DD-RSH-CAM run on AlSb (space group F-43m), Ba on Al's site (remark: unreliable, as a larger cell changes the relaxation energy greatly; this method missed its lab check on levels) finished: relaxation energy (electron capture at charge 0) = 0.30 eV, mean phonon energy (electron capture at charge 0) = 17 meV
HISS run on HfZrO4 (space group Pc), Ag on Hf's site, net spin 0 μB at charge -1 and 1 μB at charge -2 (remark: such values missed their lab check) finished: relaxation energy (charge -1, from the geometry of charge -2) = 1.16 eV, Huang Rhys factor (charge -1, from the geometry of charge -2) = 23, effective phonon energy (charge -1, along the -1/-2 configuration coordinate) = 45 meV, relaxation energy (charge -2, from the geometry of charge -1) = 1.31 eV, Huang Rhys factor (charge -2, from the geometry of charge -1) = 27, effective phonon energy (charge -2, along the -1/-2 configuration coordinate) = 43 meV
DFT (r2SCAN) run on 3C-SiC (space group F-43m), Ag on Si's site, net spin 2 μB at charge -1 and 1 μB at charge -2 (remark: the spin is unsure; one charge would lose its carrier to a band; from an extrapolated curve; such values missed their lab check) finished: relaxation energy (charge -1, from the geometry of charge -2) = 0.23 eV, Huang Rhys factor (charge -1, from the geometry of charge -2) = 3.4
DD-r2SCAN run on C (space group Fd-3m), Tc on C's site, net spin 2 μB at charge +1 and 1 μB at charge 0 (remark: such values missed their lab check) finished: relaxation energy (charge +1, from the geometry of charge 0) = 0.04 eV, Huang Rhys factor (charge +1, from the geometry of charge 0) = 0.41, effective phonon energy (charge +1, along the +1/0 configuration coordinate) = 97 meV, relaxation energy (charge 0, from the geometry of charge +1) = 0.04 eV, Huang Rhys factor (charge 0, from the geometry of charge +1) = 0.41, effective phonon energy (charge 0, along the +1/0 configuration coordinate) = 98 meV
hybrid DFT (HSE06) run on beta-silicon nitride (space group No. 176), C-Al pair (C_Si–Al_Si), total magnetic moment 0 μB for q = -1 and 1 μB for q = -2 (remark: the pair isn't bound at some charges; such values missed their lab check) finished: relaxation energy (charge -1, from the geometry of charge -2) = 1.29 eV, Huang Rhys factor (charge -1, from the geometry of charge -2) = 18, effective phonon energy (charge -1, along the -1/-2 configuration coordinate) = 67 meV, effective phonon energy (charge -2, along the -1/-2 configuration coordinate) = 39 meV, emission width at 0 K (hole capture at charge -2) = 0.45 eV
hybrid DFT (HSE06) run on baddeleyite-type hafnium oxide, H-In pair (H_i–In_Hf), spin magnetic moments of 1 and 0 μB in charge states -1 and -2, respectively, metastable in charge state -1 (remark: one charge is never the lowest (negative U); the pair isn't bound at some charges; such values missed their lab check) finished: relaxation energy (charge -1, from the geometry of charge -2) = 1.66 eV, Huang Rhys factor (charge -1, from the geometry of charge -2) = 51, effective phonon energy (charge -1, along the -1/-2 configuration coordinate) = 29 meV, relaxation energy (charge -2, from the geometry of charge -1) = 2.23 eV, Huang Rhys factor (charge -2, from the geometry of charge -1) = 55, effective phonon energy (charge -2, along the -1/-2 configuration coordinate) = 38 meV
DD-r2SCAN run on rutile GeO2 (space group P42/mnm), vacancy of O, net spin 0 μB at charge +2 and 1 μB at charge +1 (remark: one charge is never the lowest (negative U); such values missed their lab check) finished: relaxation energy (charge +2, from the geometry of charge +1) = 1.49 eV, Huang Rhys factor (charge +2, from the geometry of charge +1) = 32, effective phonon energy (charge +2, along the +2/+1 configuration coordinate) = 41 meV, effective phonon energy (charge +1, along the +2/+1 configuration coordinate) = 45 meV, emission width at 0 K (hole capture at charge +1) = 0.66 eV
hybrid DFT (HSE06) run on α-Al2O3 (space group R-3c), Mg on Al's site next to interstitial H, net spin 0 μB at charge 0 and 1 μB at charge -1, in a metastable form at charge 0 (remark: one charge is never the lowest (negative U); from an extrapolated curve; such values missed their lab check) finished: relaxation energy (charge -1, from the geometry of charge 0) = 4.38 eV
HISS run on BN (space group F-43m), C on N's site, net spin 0 μB at charge +1 and 1 μB at charge 0 (remark: such values missed their lab check) finished: relaxation energy (charge +1, from the geometry of charge 0) = 0.92 eV, Huang Rhys factor (charge +1, from the geometry of charge 0) = 10, effective phonon energy (charge +1, along the +1/0 configuration coordinate) = 85 meV, relaxation energy (charge 0, from the geometry of charge +1) = 1.24 eV, Huang Rhys factor (charge 0, from the geometry of charge +1) = 12, effective phonon energy (charge 0, along the +1/0 configuration coordinate) = 100 meV
hybrid DFT (HSE06) run on rhombohedral LaAlO3 (space group R-3c), vacancy of La, net spin 3 μB at charge 0 and 2 μB at charge -1 (remark: the spin is unsure; from an extrapolated curve; such values missed their lab check) finished: relaxation energy (charge 0, from the geometry of charge -1) = 1.01 eV, Huang Rhys factor (charge 0, from the geometry of charge -1) = 31
DD-r2SCAN run on diamond-cubic germanium (space group No. 227), O-vacancy pair (O_i–V_Ge), total magnetic moment 0 μB for q = 0 and 1 μB for q = -1 (remark: such values missed their lab check) finished: relaxation energy (charge 0, from the geometry of charge -1) = 0.08 eV, Huang Rhys factor (charge 0, from the geometry of charge -1) = 7.3, effective phonon energy (charge 0, along the 0/-1 configuration coordinate) = 11 meV, relaxation energy (charge -1, from the geometry of charge 0) = 0.09 eV, Huang Rhys factor (charge -1, from the geometry of charge 0) = 7.9, effective phonon energy (charge -1, along the 0/-1 configuration coordinate) = 12 meV
HISS run on wurtzite GaN (space group P63mc), Ge on Ga's site next to a vacancy of Ga, net spin 1 μB at charge -1 and 0 μB at charge -2 (remark: such values missed their lab check) finished: relaxation energy (charge -1, from the geometry of charge -2) = 0.71 eV, Huang Rhys factor (charge -1, from the geometry of charge -2) = 15, effective phonon energy (charge -1, along the -1/-2 configuration coordinate) = 41 meV, relaxation energy (charge -2, from the geometry of charge -1) = 0.75 eV, Huang Rhys factor (charge -2, from the geometry of charge -1) = 15, effective phonon energy (charge -2, along the -1/-2 configuration coordinate) = 44 meV